Calculated properties

crystal & space group & system & functional & remark & result & measured \\
\hline
Cd3SSeTe & P63mc & (10-10) surface, 3.8 Å film & PBEsol & - & electron affinity χ 3.8 eV & - \\
Bi$_{2}$CuFeO$_{6}$ & R3, No. 146 & neutral vacancy on the bismuth sublattice (V$_\text{Bi}$) (site 2 of 2), simulation box of 40 atoms & PBEsol & not the ground state & net spin magnetic moment per cell 9 Bohr magnetons; largest atomic spin magnetic moment 2.213 Bohr magnetons & - \\
CsZnInP2 & C2/m & (010) surface, 6.2 Å film & HISS & - & calculated minimum direct band gap 0.748 eV & - \\
TaTi$_{8}$ & I4/mmm, No. 139 & (110)-oriented surface, 12.2 Å slab & vdW-DF-C09 & - & density of states within about 0.2 eV of the Fermi energy 1.974 states/eV per atom & - \\
ordered Ga$_{0.5}$Al$_{0.125}$In$_{0.375}$As$_{0.5}$Sb$_{0.5}$ & Cm, No. 8 & - & vdW-DF-C09 & doubtful: it includes the strain energy of another functional's geometry & mixing energy relative to GaAlAsSb and GaInAsSb in the P2/m structure 0.982 meV atom⁻¹ & - \\
Li2NbF6 & P-31m & (10-10) surface, 8.6 Å film & r2SCAN & - & density of states within about 0.2 eV of the Fermi energy 1.478 states/eV per atom & - \\
GaSe & C2/m, No. 12 & two-dimensional (2D) nanosheet, 2 layers thick & PBEsol+D3(BJ) & - & electron affinity χ 3.8 eV & GaSe (phase not stated): electron affinity = 3.35 eV \\
GeNiTa & Pnma, No. 62 & - & r2SCAN & - & calculated bandgap 0.0 eV & - \\
Al$_{2}$GaLa$_{2}$Si$_{3}$ & Pm, No. 6 & - & HSE12s & - & calculated bandgap 0.0 eV & - \\
Ca$_{3}$O$_{5}$Si & P6$_{3}$mc, No. 186 & neutral vacancy on the calcium sublattice (V$_\text{Ca}$), relative to the pure elements, supercell of 36 atoms & PBEsol & doubtful & formation enthalpy 7.7 eV & - \\
BaBiK & P6$_{3}$/mmc, No. 194 & - & r2SCAN & - & a 6.126 Å; length of lattice vector c 7.564 Å; ρ$_{calc}$ 5.207 g/cm³; mean nearest-neighbor separation 3.618 Å; minimum distance between any two atoms 3.537 Å & - \\
GeO$_{6}$SiSn & P312, No. 149 & - & HSE06 & - & a 4.753 Å; length of lattice vector c 4.397 Å; ρ$_{calc}$ 6.088 g/cm³; mean nearest-neighbor separation 1.824 Å; minimum distance between any two atoms 1.781 Å & - \\
SrPd2GeP & I4mm & Cd substituting for Pd, 1 in 10 & r2SCAN & - & ΔE$_{sub}$ 1.0 eV & - \\
AuNiPt$_{4}$ & P4/mmm, No. 123 & - & r2SCAN & - & V/N 15 Å³/atom & - \\
Sc6As2Se3S & C2 & - & r2SCAN & - & K$_{0}$ 90 GPa & - \\
Fe$_{4}$Ni$_{3}$Pt & R3m, No. 160 & - & r2SCAN & - & net spin moment 1.8 μB/atom & - \\
FMoNaO$_{3}$ & P2$_{1}$/m, No. 11 & - & r2SCAN & - & V/N 13 Å³/atom & - \\
CaIrP & P2$_{1}$3, No. 198 & (001)-oriented surface, 6.1 Å slab & HSE06 & - & density of states within about 0.2 eV of the Fermi energy 0.444 states/eV per atom & - \\
BiCoZr$_{3}$ & P2$_{1}$/m, No. 11 & (001)-oriented surface, 13.9 Å slab & AM05 & - & density of states within about 0.2 eV of the Fermi energy 0.960 states/eV per atom & - \\
Au$_{2}$Ge$_{3}$Sr$_{2}$ & P2$_{1}$/m, No. 11 & arsenic on the germanium site (As$_\text{Ge}$) (9-fold site), 1 out of 12 & MS0 & doubtful: it includes the strain energy of another functional's geometry & ΔE$_{sub}$ -0.4 eV & - \\
AgBr & - & (110) film, about 14 Å thick, with Rb for the outermost Ag & HSEsol & - & calculated minimum direct band gap 2.050 eV & - \\
RhAsS & P213 & - & PBEsol & - & enthalpy of formation -0.7 eV/atom & - \\
CuO$_{6}$Ta$_{2}$ & P-1, No. 2 & (100)-oriented surface, 10.9 Å slab & r2SCAN+rVV10 & not the ground state & electron affinity χ 5.1 eV & - \\
MoCo3Al2 & P4/mmm & - & PET-OMat-S (machine-learned potential) & - & elastic stiffness coefficient c$_{44}$ 156.2 GPa; VRH Poisson's ratio 0.254; longitudinal sound velocity v$_{l}$ (polycrystalline) 6.850 km/s; S-wave velocity of the polycrystalline material 3.935 km/s; elastic Debye temperature θ$_{D}$ 568.0 K & - \\
L12 Co$_{3}$V & - & lead on the vanadium site (Pb$_\text{V}$), 1 out of 8 & PBEsol & - & ΔE$_{sub}$ 3.1 eV & - \\
InGaSe2 & Imm2 & - & HSE06+D3 & - & a 3.883 Å; cell length b 33.62 Å; length of lattice vector c 6.762 Å; ρ$_{calc}$ 5.154 g/cm³; mean nearest-neighbor separation 2.504 Å; average layer spacing d$_{avg}$ 8.406 Å & - \\
SnGeSi2O8 & P-4 & neutral Sn vacancy, 48-atom cell, from the pure elements & optB86b-vdW & doubtful: it includes the strain energy of another functional's geometry & formation enthalpy 8.7 eV & - \\
AuNbZr$_{2}$ & P4/mmm, No. 123 & - & HSE06 & - & density of states within about 0.4 eV of the Fermi energy 0.831 states/eV per atom & - \\
ScIn2N3 & Immm & Cd substituting for In, 1 in 10 & HSE06 & - & calculated widest gap in the density of states around E$_{F}$ 1.839 eV; calculated highest occupied to lowest unoccupied eigenvalue gap 0.000 eV & - \\
LiNaO$_{4}$W & R3, No. 146 & - & PBEsol & doubtful: the cell isn't fully relaxed & K$_{0}$ 34 GPa & - \\
NbNiSi & P4/nmm, No. 129 & germanium on the silicon site (Ge$_\text{Si}$), 1 out of 8 & PBEsol & - & density of states within about 0.4 eV of the Fermi energy 0.688 states/eV per atom & - \\
Mg$_{5}$Ni$_{3}$O$_{8}$ & R-3m, No. 166 & neutral antisite nickel on the magnesium sublattice (Ni$_\text{Mg}$) (site 1 of 3), relative to the pure elements, supercell of 32 atoms & HSE06 & doubtful: it includes the strain energy of another functional's geometry & formation enthalpy 2.7 eV & - \\